Al2SiO5 on GaN(0001), N atom (bonded to 1 Ge at 1.90 Å and 3 Ga at 1.98 to 2.00 Å; bonded to the added Ge; 1.5 Å into the GaN from the interface at the Ga face (0001) of GaN) at a Ga dangling bond (backed by three N) with Ge in place of the Ga (charge +1; spin moment 1 μB; 0.9 Å into the GaN from the interface at the Ga face (0001) of GaN) in a stack by HSE06 ΔSCF (remark: atoms' shifts narrowly missed their lab check; one small model of the interface; the mean of any spin-split line) => XPS binding-energy shift of N 1s from the same atom's defect-free value 0.96 eV
hydroxylated α-Al2O3(1-102), with 4.1 terminal OH and 4.1 bridging OH per nm², N atom (bonded to 2 C, and to Al of the surface) of intact adsorbed pyridine, coverage 0.82 per nm² by PBEsol ΔSCF on r2SCAN+rVV10 geometries (remark: not checked against measurements) => N 1s XPS binding-energy shift relative to N bonded to 2 C in gas-phase py -0.01 eV